Li2Cd3GeTe3Se2S (space group P1, No. 1) / ensemble Monte Carlo (on r2SCAN's valleys corrected by HSE06) / electron drift velocity at 100 kV/cm 0.96 10⁷ cm/s
BeAl2Se4 (space group P-42m, No. 111) / ensemble Monte Carlo (on r2SCAN's valleys corrected by HSE06) / electron drift velocity at 100 kV/cm 0.85 10⁷ cm/s
Cu2B2Se3S (space group C2, No. 5) / ensemble Monte Carlo (on r2SCAN's valleys corrected by HSE06) / electron drift velocity at 100 kV/cm 1.14 10⁷ cm/s